Simulation summary

Ca2Mg(AsO4)2·2H2O (space group P21/c) by r2SCAN => Mg quadrupolar coupling constant C_Q (absolute value) 6.29 MHz, frequency of the uppermost Mg NQR line 1.88 MHz, zz component of the As electric-field-gradient tensor in its principal axis system -3.36 ×10²¹ V/m², asymmetry parameter of the electric field gradient at As 0.64, As quadrupolar coupling constant C_Q (absolute value) 25.3 MHz, frequency of the uppermost As NQR line 13.5 MHz